First-principles data

Crystal & Symmetry & Case & Method & Remark & Average inverse relaxation time for phonon-defect scattering at 2 THz (force-constant change ΔK only) [ns⁻¹] & Average inverse relaxation time for phonon-defect scattering at 3 THz (force-constant change ΔK only) [ns⁻¹] & Average inverse relaxation time for phonon-defect scattering at 4 THz (force-constant change ΔK only) [ns⁻¹] & Average inverse relaxation time for phonon-defect scattering at 6 THz (force-constant change ΔK only) [ns⁻¹] & Average inverse relaxation time for phonon-defect scattering at 8 THz (force-constant change ΔK only) [ns⁻¹] & Average inverse relaxation time for phonon-defect scattering at 12 THz (force-constant change ΔK only) [ns⁻¹] \\
\hline
3C-SiC & F$\bar{4}$3m & Cl incorporated on the C sublattice, defect charge +2, spin moment 1 μ$_{B}$, 1×10²⁰ defects per cm³, phonon-electron scattering not included & HSE06 (partly with r2SCAN force constants) + T-matrix and Boltzmann transport & the same calculation in r2SCAN missed its lab check on dopants that give free carriers; the defect's scattering is probably a little low; leaves out scattering by the defect's spin or reorientation; from a small supercell, whose images affect the defect strongly & 0.15 & 0.95 & 4.4 & 110 & 140 & 99 \\